- isolated Ir_ad on Pt(111) (biaxial tension, ε = 1.5%): transition-state theory on PBEsol (remark: not checked against measurements; functionals disagree on its spin) rate per path of hopping in the easiest direction (25 °C) 6900 s⁻¹, rate per path of hopping in the easiest direction (100 °C) 390000 s⁻¹, rate per path of hopping in the easiest direction (250 °C) 3.8e+07 s⁻¹, rate per path of hopping in the easiest direction (400 °C) 4.9e+08 s⁻¹